compound & space group & system & functional & remark & bulk modulus B [GPa] \\
\hline
In$_{2}$B$_{2}$PSb$_{3}$ & P$\bar{4}$m2, #115 & - & r2SCAN & - & 72 \\
Hg$_{2}$Zn$_{5}$S$_{7}$ (mercury zinc sulfide) & I$\bar{4}$m2, #119 & - & SevenNet-0 (machine-learned potential) & - & 63 \\
intermetallic Sc$_{3}$Ni$_{2}$Cu & P$\bar{3}$m1, #164 & - & PBEsol & - & 112 \\
Ag5Cu3 & P2/m & - & EAM (force field) & - & 115 \\
intermetallic HfCo$_{2}$Ga & P4$_{2}$/mmc, #131 & - & PET-OMat-S (machine-learned potential) & - & 150 \\
TiNb$_{2}$AlC$_{2}$ (titanium niobium aluminum carbide) & P6$_{3}$/mmc, #194 & same cell size and shape as TiMo$_{2}$AlC$_{2}$ & r2SCAN & - & 278 \\
PbGe$_{2}$Br$_{6}$ & C2/m, #12 & - & SevenNet-l3i5 (machine-learned potential) & - & 2 \\
CsHBr$_{2}$ & I4/mcm, #140 & - & SG4 & - & 9 \\
CdGaPTe & R3m & - & PET-OMAD-S (machine-learned potential) & - & 54 \\
Ta$_{3}$Co$_{4}$Ge$_{2}$Si$_{2}$ & Immm, #71 & - & MACE-MPA-0 (machine-learned potential) & - & 231 \\
WIr2Co & I4/mmm & - & MACE-MPA-0 (machine-learned potential) & - & 324 \\
In4Al3As6Sb & R3m & - & PET-OMAD-S (machine-learned potential) & - & 56 \\
intermetallic Mg$_{2}$CoAl & P6$_{3}$/mmc, #194 & same cell size and shape as Mg$_{2}$PtAl & HSE06 & - & 55 \\
TaHf2Cr4Mo & Pmmm & - & r2SCAN & - & 188 \\
ordered Ba$_{0.5}$Sr$_{0.5}$S$_{0.5}$Te$_{0.5}$ & R3m, #160 & - & LDA & - & 45 \\
ordered Cr$_{2}$Al$_{0.5}$Ga$_{0.5}$ & Cmmm, #65 & - & PET-OMat-S (machine-learned potential) & - & 133 \\
ZnIn2PbAs4 & I-42m & - & r2SCAN & doubtful: differences from other cells or methods may come from unequal k-meshes, smearings or other settings & 57 \\
intermetallic HfNi$_{4}$Hg & F$\bar{4}$3m, #216 & - & HSE06 & - & 185 \\
intermetallic RhCo$_{7}$ & Fm$\bar{3}$m, #225 & - & PBEsol & - & 237 \\
BaHg$_{2}$P$_{2}$ (barium mercury phosphide) & P$\bar{3}$m1, #164 & - & PET-MAD-S 1.6 (machine-learned potential) & - & 53 \\
ordered Ba$_{0.5}$Sr$_{0.5}$PbS$_{2}$ & P2/m, #10 & - & r2SCAN & - & 53 \\
In$_{2}$BiSe (indium bismuth selenide) & Fd$\bar{3}$m, #227 & - & r2SCAN & - & 51 \\
Pb$_{2}$BiSbTe$_{5}$ & P1, #1 & - & PET-MAD-S 1.6 (machine-learned potential) & - & 21 \\
intermetallic CaIn$_{2}$Bi$_{2}$ & P6$_{3}$/mmc, #194 & - & MACE-MPA-0 (machine-learned potential) & - & 30 \\
TaNb$_{5}$C$_{3}$Se$_{6}$ & Cm, #8 & - & r²SCAN+D3(BJ) & - & 70 \\
MgHf4N5 & I4/m & - & MACE-MPA-0 (machine-learned potential) & - & 239 \\
Hf$_{2}$Co$_{6}$B (hafnium cobalt boride) & Fm$\bar{3}$m, #225 & - & MACE-MPA-0 (machine-learned potential) & - & 183 \\
intermetallic Ta$_{2}$PtAl$_{3}$ & R$\bar{3}$m, #166 & - & MACE-MPA-0 (machine-learned potential) & - & 209 \\
intermetallic Cd$_{6}$Cu & R$\bar{3}$, #148 & same cell size and shape as Ag$_{6}$Cu & PET-MAD-S 1.6 (machine-learned potential) & - & 138 \\
Cs$_{2}$YScSe$_{4}$ (cesium yttrium scandium selenide) & P$\bar{3}$m1, #164 & same cell size and shape as Cs$_{2}$YScS$_{4}$ & HSE06 & - & 64 \\
TlRbLi$_{2}$Te$_{2}$ (thallium rubidium lithium telluride) & P4mm, #99 & same cell size and shape as CsRbLi$_{2}$Te$_{2}$ & PBEsol & - & 11 \\
AlFe$_{4}$U & F$\bar{4}$3m & - & MACE-MPA-0 (machine-learned potential) & - & 135 \\